{"compound": "TaVGe", "space_group": "P4/nmm", "system": "(100) surface, 7.1 Å film", "method": "DFT (r2SCAN)", "average nearest-neighbor distance [angstrom]": 2.557, "separation of the film's two opposite outermost atomic planes [angstrom]": 5.893, "separation of the closest pair of atoms [angstrom]": 2.468}
{"compound": "Lu2SiO5", "space_group": "P21/c", "system": "point defect Li_Si, 1 in 4", "method": "hybrid DFT (HSE06)", "lattice parameter along the a axis [angstrom]": 9.064, "unit cell dimension b [angstrom]": 6.753, "cell parameter along the c axis [angstrom]": 6.619, "⟨d⟩ from the doped site to its 4 NNs [angstrom]": 1.899, "relative variation of the volume per atom [%]": 0.196}
{"compound": "TiW7", "space_group": "Im-3m", "system": "point defect Hf_Ti, 1 in 4", "method": "PET-OMAD-S (machine-learned potential)", "energy of substitution [eV]": 0.6}
{"compound": "wurtzite-derived Mg2SbN3(110) surface", "system": "15.4 Å film", "method": "hybrid DFT (HSE06)", "calculated bandgap energy [eV]": 2.4}
{"compound": "BaCuSbSe3", "space_group": "P21/m", "method": "DFT (PBEsol)", "m_e* [mₑ]": 0.25}
{"compound": "BaPb4TeS4", "space_group": "Imm2", "method": "hybrid DFT (HSE06)", "volume [Å^3/atom]": 29}
{"compound": "Sc3Zn4Sn2", "space_group": "P-62m", "method": "PBEsol+SOC", "remark": "doubtful: it includes the strain energy of another functional's geometry", "formation energy per atom [eV atom⁻¹]": -0.5}
{"compound": "IrCoCuAl", "system": "(110)-oriented slab, about 8 Å thick, with Ru for the outermost Al", "method": "DFT (PBEsol)", "net spin moment [Bohr magnetons per atom]": 0.5}
{"compound": "TiMo3Te8", "space_group": "Pmm2", "method": "HSE12", "density of states N(E) averaged over approximately E_F ± 0.4 eV [states/eV per atom]": 0.275}
{"compound": "ordered CdS0.8Se0.2", "space_group": "R-3m", "method": "r2SCAN+D4", "volume [Å^3/atom]": 21}
{"compound": "NbSeSI2", "space_group": "P-1", "system": "atomically thin sheet, 2 layers", "method": "mTASK", "calculated smallest direct gap [eV]": 2.097}
{"compound": "monazite LaCrO4", "system": "point defect N_O (site 1 of 4), 1 in 16", "method": "DFT (r2SCAN)", "M_tot per cell [μB]": 3, "largest atomic spin magnetic moment [μB]": 0.808}
{"compound": "MgAlNO", "space_group": "Pca21", "system": "point defect Ca_Mg, 1 in 8", "method": "hybrid DFT (HSE06)", "lattice parameter along the a axis [angstrom]": 5.570, "unit cell dimension b [angstrom]": 6.412, "cell parameter along the c axis [angstrom]": 5.084, "⟨d⟩ from the doped site to its 4 NNs [angstrom]": 2.219, "relative variation of the volume per atom [%]": 2.351}
{"compound": "Hf2Ta2CN3", "space_group": "P-3m1", "method": "PET-OMat-S (machine-learned potential)", "second-order elastic constant C44 [GPa]": 110.4, "ν_H": 0.283, "v_L (polycrystal) [km s⁻¹]": 5.757, "polycrystalline shear wave velocity [km s⁻¹]": 3.168, "Debye temperature Θ_D from the average sound velocity [K]": 468.6}
{"compound": "Ta3W3Mo", "space_group": "Cm", "system": "point defect Re_W (site 1 of 3), 1 in 12", "method": "hybrid DFT (HSE06)", "energy of substitution [eV]": -0.6}
{"compound": "MgGeO3 ilmenite", "system": "point defect W_Mg, 1 in 8", "method": "WC", "remark": "doubtful: the moment doesn't fit the electron count, so bands are partly filled on this k-mesh", "M_tot per cell [μB]": 2.518, "largest atomic spin magnetic moment [μB]": 1.708}
{"compound": "La2Pt3NiIn2", "space_group": "P3m1", "system": "(11-20) surface, 6.9 Å film", "method": "r2SCAN+rVV10", "density of states N(E) averaged over approximately E_F ± 0.2 eV [states/eV per atom]": 0.547}
{"compound": "LiMn3S4F2", "space_group": "P-3m1", "system": "Ge substituting for Mn (next to 3 F and 3 S), 1 in 9", "method": "hybrid DFT (HSE06)", "density of states N(E) averaged over approximately E_F ± 0.4 eV [states/eV per atom]": 0.167, "spin polarization near the Fermi level [%]": 98.82, "M_tot per cell [μB]": 31, "largest atomic spin magnetic moment [μB]": 4.297}
{"compound": "HfCuGeSi(101) surface", "space_group": "P4/nmm", "system": "10.3 Å film", "method": "DFT (r2SCAN)", "average nearest-neighbor distance [angstrom]": 2.494, "separation of the film's two opposite outermost atomic planes [angstrom]": 9.506, "separation of the closest pair of atoms [angstrom]": 2.236}
{"compound": "HfAgZn", "space_group": "P-6m2", "system": "(11-20) surface, 9.0 Å film", "method": "hybrid DFT (HSE06)", "remark": "doubtful: it includes the strain energy of another functional's geometry", "E_surf [J m⁻²]": 1.6}
{"compound": "Rh6Al2B", "space_group": "Fm-3m", "method": "MACE-MPA-0 (machine-learned potential)", "remark": "without LO-TO splitting", "maximum zone-center phonon frequency (no LO-TO splitting) [cm^-1]": 639}
{"compound": "orthorhombic InVO4", "system": "point defect Zn_V, 1 in 6", "method": "DFT (PBEsol)", "M_tot per cell [μB]": 3, "largest atomic spin magnetic moment [μB]": 0.800}
{"compound": "BiSb3Se4Te2", "space_group": "P1", "system": "point defect P_Sb (site 2 of 3), 1 in 9", "method": "DD-RSH-CAM", "calculated largest energy gap near the Fermi level [eV]": 0.841, "calculated HOMO-LUMO gap [eV]": 0.841}
{"compound": "rock-salt CaO", "space_group": "Fm-3m", "system": "point defect As_O, 1 in 16", "method": "DFT (PBEsol)", "M_tot per cell [μB]": 1, "largest atomic spin magnetic moment [μB]": 0.436}
{"compound": "MgY2Ag", "system": "(110)-oriented slab, about 10 Å thick, with Cu for the outermost Ag", "method": "hybrid DFT (HSE06)", "vacuum work function [eV]": 3.6}
{"compound": "ordered GaTe0.5S2.5", "space_group": "P1", "method": "DFT (PBEsol)", "remark": "doubtful: two programs disagree under PBEsol", "direction-averaged hole mass m_h (harmonic mean) [mₑ]": 1.413, "polycrystalline shear wave velocity [km s⁻¹]": 1.637, "Debye temperature Θ_D from the average sound velocity [K]": 185.4}
{"compound": "Nb11Mo(010) surface", "space_group": "Cmmm", "system": "20.8 Å film", "method": "DFT (r2SCAN)", "average nearest-neighbor distance [angstrom]": 2.796, "separation of the film's two opposite outermost atomic planes [angstrom]": 18.54, "separation of the closest pair of atoms [angstrom]": 2.722}
{"compound": "Cd2Hg4Se3Te3", "space_group": "Cm", "system": "point defect Se_Te^{×} (next to 1 Cd and 3 Hg), 36-atom cell, from the pure elements", "method": "PET-MAD-S 1.6 (machine-learned potential)", "ΔE_f [eV]": -0.2}
{"compound": "La8PtAu2(110) surface", "space_group": "C2/m", "system": "5.0 Å film", "method": "DFT (r2SCAN)", "density of states N(E) averaged over approximately E_F ± 0.2 eV [states/eV per atom]": 1.270}
{"compound": "heterogenite (HCoO2)", "space_group": "R-3m", "system": "point defect Vac_H^{×}, 64-atom cell", "method": "r2SCAN+rVV10", "remark": "doubtful: the cell's symmetry or starting geometry may have kept it from a lower structure", "calculated largest energy gap near the Fermi level [eV]": 1.258, "calculated HOMO-LUMO gap [eV]": 0.344}
{"compound": "Au3Ag8", "space_group": "C2/m", "method": "DFT (PBEsol)", "density of states N(E) averaged over approximately E_F ± 0.4 eV [states/eV per atom]": 0.260, "arithmetic mean of the Voigt and Reuss shear moduli [GPa]": 35.58, "modulus of elasticity (Hill average) [GPa]": 98.06, "ν_H": 0.378, "v_L (polycrystal) [km s⁻¹]": 3.716, "polycrystalline shear wave velocity [km s⁻¹]": 1.646}
{"compound": "ScMo5", "space_group": "Cmmm", "system": "point defect Vac_Sc^{×}, 36-atom cell", "method": "DFT (PBEsol)", "density of states N(E) averaged over approximately E_F ± 0.4 eV [states/eV per atom]": 0.761}